First-principles data

Task: estimate the r²SCAN+rVV10 result for iPrOH adsorbed on a free monolayer of MoS2, with one top S in 16 missing (coverage 0.72 × 10¹⁴ cm⁻², molecular state).
Answer: shortest nonbonded distance from adsorbate H to surface Mo 3.24 Å